## Sc7NiI12 (R-3), Sc_i^{0} center, cell size N_atoms = 40
HSE06 results
remark: doubtful
calculated max. energy gap near EF: 0.609 eV
calculated electronic gap between occupied and empty levels: 0.609 eV

## cubic perovskite strontium metasilicate, Ge_Si center, 1 out of 8
SG4 results
calculated max. energy gap near EF: 2.292 eV
calculated electronic gap between occupied and empty levels: 2.292 eV